Calculated properties

When monoclinic Al1 O32 Ti15 (space group C2) is calculated with r2SCAN+U, the theoretical density is 3.82 g/cm^3.

When monoclinic Mo2 S2 Sb1 (space group P2$_{1}$/m) is calculated with DFT (r2SCAN), the theoretical density is 6.53 g/cm^3, the energy relative to competing phases is -7 meV per atom, the E$_{coh}$ is 4.55 eV/atom and the DOS(E$_{F}$) is 0.36 per eV per atom.

When Tb3ScS6 (space group Ia-3) is calculated with DFT (r2SCAN), the theoretical density is 4.80 g/cm^3 and the energy relative to competing phases is 19 meV per atom.

When tetragonal Fe7 O12 Zn2 (space group I4$_{1}$/amd) is calculated with r2SCAN+U, the theoretical density is 5.21 g/cm^3 and the energy relative to competing phases is 6 meV per atom.